DFT results

orthorhombic Mg₃In₂Ga (#65), (010) surface, film thickness 13.6 Å / r2SCAN / calculated bandgap: 0.0 eV
half-Heusler ScNiBi, (110) surface, film thickness 10.9 Å / HLE16 (remark: doubtful: so small a gap may close between the k-points) / calculated bandgap: 0.1 eV